Formula  Symmetry  System  Method  Result
HfSSe  P3m1  neutral point defect Vac_Se, supercell size: 27 atoms  PBE+D3(BJ)  average nearest-neighbor outward relaxation at the defect site 0.296 angstrom; greatest distance moved by any host atom 0.297 angstrom
PbTaS₂  P6₃/mmc  point defect Sb_Pb, 1 out of 8  PET-OMAD-S (machine-learned potential)  energy of substitution 0.26 eV